formula  space group  case  method  result
platinum indium germanide (Pt<sub>5</sub>InGe)  P4/mmm, tetragonal  Ir substitutional on Pt (IrPt) (12-fold site), 1-in-20 replacement  SOGGA  density of states within about 0.4 eV of the Fermi energy 0.559 states/eV per atom
calcium copper oxide (CaCuO<sub>2</sub>)  Cmcm, orthorhombic  neutral Ca vacancy (VCa), supercell of 32 atoms  r2SCAN  density of states within about 0.4 eV of the Fermi energy 0.173 states/eV per atom
Sr3Ca4Zn  P4/mmm  neutral C interstitial, 32-atom cell  r2SCAN  density of states within about 0.4 eV of the Fermi energy 1.012 states/eV per atom
Zr-Ni-Al compound Zr<sub>5</sub>Ni<sub>4</sub>Al  P4/m, tetragonal  vanadium substitutional on Zr (4-fold site), 1-in-15 replacement  PBEsol  density of states within about 0.4 eV of the Fermi energy 0.846 states/eV per atom; spin polarization near the Fermi level 2.80 %; net spin magnetic moment per cell 2.035 μ_B; maximum local spin moment 1.913 μ_B